Calculated properties

missing O atom with 2 F atoms added, near the boundary of amorphous HfO₂ on amorphous In₃GaZn₂O₈, within non-crystalline In₃GaZn₂O₈, 0.5 Å from interface no. 2 by HSE06 (remark: one site in one model; the defect moves or rebonds away from this site; a lower structure may be missing; not checked against measurements) → F binding energy, positive when bound, referenced to 2 separate F_i 5.4 Å into a-In₃GaZn₂O₈, E_F at the VBM of a-In₃GaZn₂O₈ -2.84 eV, E_b (positive = bound) vs. 2 isolated interstitial F atoms 5.4 Å into a-In₃GaZn₂O₈, E_F at midgap of a-In₃GaZn₂O₈ 1.69 eV, E_b (positive = bound) vs. 2 isolated interstitial F atoms 5.4 Å into a-In₃GaZn₂O₈, E_F at the CBM of a-In₃GaZn₂O₈ 2.74 eV